Calculations on trigonal Cu₂P₂Y (space group P3̄m1) with PBEsol (remark: without LO-TO splitting) yield a highest phonon wavenumber at q = 0 (without LO–TO splitting) of 332 cm⁻¹.

With N12, we obtain for monoclinic Cu₁₀PtRh (space group C2/m) a heat of formation of -0.04 eV atom⁻¹.

Calculations on orthorhombic AlCoRu (space group Cmcm) with PBEsol+SOC yield a magnetic moment of 0.68 μB/atom.

Calculations on TiMn2S6 (space group P-3m1) with LDA yield an electronic density of states near the Fermi level (within about 0.2 eV) of 0.421 states/eV per atom, a spin polarization ratio near the Fermi energy of -20.12 % and a maximum local spin moment of 2.763 μ_B.

Calculations on trigonal C₃Ta₅Zr (space group P3m1) with PBEsol yield a volume per atom of 14.0 A^3/atom.

With SevenNet-0+D3(BJ) (machine-learned potential), we obtain for tetragonal AcAlO₄Sr (space group I4mm) a G_Hill of 72.64 GPa, an isotropic Young's modulus in the Voigt–Reuss–Hill (VRH) scheme of 187.1 GPa, an elastic stiffness constant C11 of 227.9 GPa, an elastic stiffness constant C12 of 93.90 GPa, an elastic stiffness constant C13 of 108.5 GPa and an elastic stiffness constant C33 of 249.9 GPa.

With PBEsol+SOC, we obtain for tetragonal Al₅Rh₄Ru (space group P4/mmm) an electronic density of states near the Fermi level (within about 0.2 eV) of 0.237 states/eV per atom.

Calculations on MgZr2Rh (space group P4mm) with r2SCAN yield a unit cell dimension a of 3.252 Å, a c of 7.439 Å, a theoretical density of 6.535 g cm⁻³ and a mean NN distance of 2.851 Å.

Calculations on tetragonal AuCl₂Cs₃ (space group I4/mmm) with PET-MAD-S 1.6+D3(BJ) (machine-learned potential) (remark: without LO-TO splitting) yield a highest phonon wavenumber at q = 0 (without LO–TO splitting) of 123 cm⁻¹.

With EAM (force field), we obtain for tetragonal FeTi₄ (space group I4/m) (+0.8% isotropic strain within the (001) plane) (remark: without LO-TO splitting) a highest phonon wavenumber at q = 0 (without LO–TO splitting) of 297 cm⁻¹.

With BLYP, we obtain for tetragonal Cu₂GaPt (space group P4/mmm) an electronic density of states near the Fermi level (within about 0.2 eV) of 0.421 states/eV per atom and a mean Fermi speed of 6.575 10⁵ m/s.

With MS-B86bl, we obtain for monoclinic ordered Al₀.₅Ga₀.₅VO₄ (space group C2/m) a volume per atom of 11.5 A^3/atom.